Zn$_{2}$Mg$_{6}$CN in #123 ((100) plane strained biaxially by -0.8%) was studied in DFT (PBE), where its density of states N(E) averaged over approximately E$_{F}$ ± 0.2 eV equals 0.330 states/eV per atom, its strain energy E$_{s}$ equals 0.845 meV/atom and its average in-plane normal stress (+ tensile, − compressive) equals -1.030 GPa.